DFT results

Within HSE06+D3(BJ), C16H15 [P-1] (remark: doubtful: the cell isn't fully relaxed) is found to have a calculated band gap of 1.58 eV.